Simulation summary

Q: What does harmonic transition-state theory on RPBE//rev-vdW-DF2 give for the surface reaction MoF₆(ads) + H(ads) → MoF₅(ads) + HF(ads) on Mo(110) bearing 5.3 preadsorbed H per nm² (in-plane cell area 1.12 nm²) (remark: only an estimate, as no saddle converged; may be too fast, as any rise to the separated fragments isn't counted; further bonds break past the saddle)?
A: The log10 k_fwd (s⁻¹ per site, unit coverages) at 200 °C is 4.4, the log10 k_fwd (s⁻¹ per site, unit coverages) at 300 °C is 5.9 and the log10 k_fwd (s⁻¹ per site, unit coverages) at 400 °C is 7.0.

Task: estimate the harmonic transition-state theory on rev-vdW-DF2 result for the reaction Ru(dmbd)(CO)2* → Ru(CO)2* + dmbd* on Ru(10-11) (dmbd: 2,3-dimethylbutadiene) (remark: this method missed its lab check on barriers; DFT didn't follow the whole path).
Answer: log10 of the forward rate coefficient in s⁻¹ at 200 °C 5.9, log10 of the forward rate coefficient in s⁻¹ at 300 °C 7.0, log10 of the forward rate coefficient in s⁻¹ at 400 °C 7.8 and log10(k_rev/s⁻¹) at 300 °C, per site at unit coverages 2.5